Simulation summary

Task: estimate the RPBE result for LiRuCd₂ (space group Fm3̄m, no. 225) (on the lattice of LiRuGa2).
Answer: average DOS within approximately ±0.2 eV of the Fermi level 0.427 states/eV per atom and Fermi velocity averaged over the Fermi surface 5.637 10⁵ m/s

Q: What does DFT (PBEsol) give for TaNb4N5 (space group R-3m) (at 16 GPa)?
A: The average DOS within approximately ±0.2 eV of the Fermi level is 0.430 states/eV per atom.

Q: What does DFT-LDA give for MnCrGa₂ (space group Fm3̄m, no. 225) (+0.75% shear strain between [110] and [001])?
A: The average DOS within approximately ±0.2 eV of the Fermi level is 0.737 states/eV per atom, the Fermi velocity averaged over the Fermi surface is 3.194 10⁵ m/s, the spin polarisation in the vicinity of the Fermi level is -53.31 %, the largest atomic spin magnetic moment is 2.000 Bohr magnetons, the total energy per atom referenced to zero strain is 0.184 meV per atom and the σ_shear is 0.693 GPa.

Q: What does DFT (PBEsol) give for PbCd₄Te₅ (space group C2/m, no. 12)?
A: The average DOS within approximately ±0.2 eV of the Fermi level is 0.145 states/eV per atom.

Q: What does DFT (PBE) give for Co₂Ag (space group I4/mcm, no. 140) (on the lattice of Co2Cu)?
A: The average DOS within approximately ±0.2 eV of the Fermi level is 0.944 states/eV per atom, the spin polarisation in the vicinity of the Fermi level is -69.61 % and the largest atomic spin magnetic moment is 1.565 Bohr magnetons.

Task: estimate the DFT (PBEsol) result for Mo6CoAg (space group Pm-3) (+1.6% biaxial strain in the (001) plane, other dimensions held).
Answer: average DOS within approximately ±0.2 eV of the Fermi level 1.146 states/eV per atom, spin polarisation in the vicinity of the Fermi level -21.99 %, largest atomic spin magnetic moment 0.982 Bohr magnetons, total energy per atom referenced to zero strain 13.42 meV per atom and half-trace of the in-plane stress tensor (compression negative) 8.668 GPa

Q: What does DFT (PBEsol) give for MnFe₂PtGe₂ (space group P3m1, no. 156)?
A: The average DOS within approximately ±0.2 eV of the Fermi level is 0.787 states/eV per atom, the spin polarisation in the vicinity of the Fermi level is -20.26 % and the largest atomic spin magnetic moment is 3.003 Bohr magnetons.

Task: estimate the DFT-LDA result for Ba₂N (space group R3̄m, no. 166).
Answer: average DOS within approximately ±0.2 eV of the Fermi level 0.667 states/eV per atom and Fermi velocity averaged over the Fermi surface 2.766 10⁵ m/s

Task: estimate the DFT-LDA result for RbAgCuBr₄ (space group I4̄m2, no. 119).
Answer: average DOS within approximately ±0.2 eV of the Fermi level 0.190 states/eV per atom

Q: What does DFT (PBE) give for B2 IrAl (space group Pm-3m) (remark: doubtful)?
A: The average DOS within approximately ±0.2 eV of the Fermi level is 0.236 states/eV per atom.

Task: estimate the DFT (PBE) result for Ni₄MnCu₃ (space group I4/mmm, no. 139) (+1% biaxial strain in the (001) plane) (remark: doubtful).
Answer: average DOS within approximately ±0.2 eV of the Fermi level 0.930 states/eV per atom and spin polarisation in the vicinity of the Fermi level -28.12 %

Task: estimate the rSCAN result for Au₃CuSn₄ (space group P3̄m1, no. 164).
Answer: average DOS within approximately ±0.2 eV of the Fermi level 0.329 states/eV per atom